{"compound": "Cd3Pb4S3Se4", "space_group": "R3m", "method": "DFT-PBEsol", "heat of formation [eV atom⁻¹]": -0.51}
{"compound": "Co2Pd2Mn", "space_group": "I4mm", "method": "r2SCAN+SOC", "electronic DOS in a window of about ±0.2 eV centered on the Fermi energy [states/eV per atom]": 0.619, "maximum local spin moment [Bohr magnetons]": 3.688, "maximum absolute site-resolved orbital moment m_orb [Bohr magnetons]": 0.083}
{"compound": "BaHf2O6Sr", "space_group": "R3m", "method": "HISS", "calculated smallest valence-to-conduction band gap at the same k-point [eV]": 6.126}
{"compound": "C8H10", "space_group": "P21/c", "system": "at 3 GPa", "method": "DSH", "calculated smallest valence-to-conduction band gap at the same k-point [eV]": 6.464}
{"compound": "Na2YLaO4", "space_group": "P2/m", "method": "DFT (LDA)", "remark": "doubtful: it includes the strain energy of another functional's geometry", "heat of formation [eV atom⁻¹]": -2.97}
{"compound": "rock-salt neptunium monotelluride", "method": "DFT (r2SCAN)", "remark": "doubtful; without LO-TO splitting", "highest-frequency Γ mode without LO–TO splitting [cm-1]": 139}
{"compound": "AsCu3S4", "space_group": "Amm2", "method": "DFT-PBEsol", "remark": "doubtful: it relaxed to a cell whose proportions differ from the given one's by over 8%", "electronic DOS in a window of about ±0.4 eV centered on the Fermi energy [states/eV per atom]": 0.523, "total energy with respect to the I-42m-ordered phase [meV/atom]": 70.48}
{"compound": "CN5Zr6", "space_group": "C2/m", "system": "-2% uniaxial strain along [010]", "method": "DFT (r2SCAN)", "a-axis lattice constant [Å]": 5.667, "lattice parameter b [Å]": 9.584, "unit-cell edge length c [Å]": 5.673, "density [g/cm^3]": 7.186, "mean nearest-neighbour distance [Å]": 2.278, "minimum first-shell distance around Zr [Å]": 2.270}
{"compound": "3R-copper aluminum oxide", "system": "-1% uniaxial strain along [0001]", "method": "DFT-PBEsol", "conduction-band effective mass [m₀]": 0.69}
{"compound": "CoIrNb2Ni8", "space_group": "P-4m2", "method": "OFR2", "electronic DOS in a window of about ±0.4 eV centered on the Fermi energy [states/eV per atom]": 0.925, "degree of spin polarisation around EF [%]": -21.07, "maximum local spin moment [Bohr magnetons]": 1.666}
{"compound": "La2Pd2Tl", "space_group": "P4/mbm", "system": "at 1.5 GPa", "method": "DFT (r2SCAN)", "V/N [Å3/atom]": 24.6}
{"compound": "ScBi2O4Cl", "space_group": "P4/mmm", "method": "DFT-PBEsol", "frequency of the lowest Γ-point optical mode (negative values denote imaginary frequencies) [cm-1]": 50.64}